Computed values

formula & method & remark & density [g/cm³] & Young's modulus [GPa] & mean coordination of the cations & mean bond length [Å] & formation energy [eV/atom] \\
\hline
a-SnO₂–Ga₂O₃–In₂O₃–SiO₂ (54.2 mol% SnO₂, 20.8 mol% Ga₂O₃, 18.1 mol% In₂O₃, 6.9 mol% SiO₂) & r2SCAN+rVV10 & a learned potential made the glass & 6.130 & 116 & 5.37 & 2.031 & -1.89 \\
amorphous In54Sn29W17 oxide & r2SCAN+rVV10 & a learned potential made the glass & 6.816 & 103 & 5.68 & 2.077 & -1.88 \\